Simulation summary

* reaction Al(C2H5)3* → Al(C2H5)2* + C2H5* on Al/Ni-terminated NiAl(110) precovered with 3.0 (EtCp) per nm², surface cell area 1.64 nm²: rev-vdW-DF2 Al–C distance in the transition state, breaking bond 2.36 Å, modulus of the imaginary harmonic frequency of the transition structure on a rigid slab 41 cm-1, net QTAIM charge on the adsorbate in the transition state 0.08 e, ΔE_ZPE‡ for the forward reaction 0.01 eV
* reaction Al(CH3)3* → Al(CH3)2* + CH3* on Al-terminated θ-CuAl2(001) precovered with 3.8 (Cp) per nm², surface cell area 1.83 nm²: rev-vdW-DF2 (remark: the barrier may be far too high, as the path may not begin at the reactant's lowest pose; the surface itself rearranges; the layer rearranges into a higher form than its reference, and a lower one may exist; the search may have missed a lower arrangement of the layer) Al–C distance in the transition state, breaking bond 2.30 Å, modulus of the imaginary harmonic frequency of the transition structure on a rigid slab 420 cm-1, net QTAIM charge on the adsorbate in the transition state 0.04 e, ΔE_ZPE‡ for the forward reaction 0.01 eV
* Al(CH3)2Cl* → Al(CH3)Cl* + CH3* on I-precovered, Al-terminated Al3Ti(110) (6.4 I/nm²), surface cell area 1.4 nm²: rev-vdW-DF2 (remark: the layer has a lower arrangement that the search missed; the barrier may be too high, as the path starts above the reactants' lowest state; the surface itself rearranges; counts from the reactant's rearranged layer; the top may be too high, as its layer is in a higher form than the reactant's; DFT didn't follow the whole path) Al–C distance in the transition state, breaking bond 2.00 Å, modulus of the imaginary harmonic frequency of the transition structure on a rigid slab 5 cm-1, net QTAIM charge on the adsorbate in the transition state -0.54 e, ΔE_ZPE‡ for the forward reaction 0.01 eV
* reaction Al(CH3)* → Al* + CH3* on Al-terminated Al3Ta(110) precovered with 17.2 Al per nm², surface cell area 1.4 nm²: rev-vdW-DF2 (remark: the saddle has no imaginary mode on a rigid slab) Al–C distance in the transition state, breaking bond 2.43 Å, net QTAIM charge on the adsorbate in the transition state -0.63 e, ΔE_ZPE‡ for the forward reaction -0.02 eV